Simulation summary

Formula  Space group  Theory  Calculated VBM–CBM gap [eV]
Mg2GaPN4  Pmn2_1  HSE06 hybrid DFT  4.09